According to r2SCAN, a vacancy–Sn defect pair (V_As–Sn_In) in CuAu-I ordered InGaAs2 (#115) ((001) layers occupied alternately by In and Ga (in practice a mostly random solid solution), charge q = 0) (remark: such values missed their lab check; one k-point can split like atoms by about 0.3 eV) has an initial-state As 3d core-level binding energy shift relative to the pristine crystal for an atom 3.2 Å from the defect center of 0.17 eV, an initial-state As 3d core-level binding energy shift relative to the pristine crystal for an atom 3.4 Å from the defect center of 0.05 eV, an initial-state As 3d core-level binding energy shift relative to the pristine crystal for an atom 3.5 Å from the defect center of -0.02 eV, an initial-state ΔEB(As 3d), defective minus perfect crystal, for a single atom 4.0 Å from the defect centre (lower signed value of 2 site types there) of -0.05 eV, an initial-state As 3d core-level shift (CLS, binding-energy scale) from pristine bulk for one atom in the shell 4.0 Å from the defect center, higher in value of the shell's 2 site classes of 0.07 eV and an initial-state As 3d core-level binding energy shift relative to the pristine crystal for an atom 4.2 Å from the defect center of 0.23 eV.